Computed values

Formula	Space group	Method	Theoretical band-gap energy [eV]
CaOF	C2/m, No. 12	HSEsol+SOC	5.9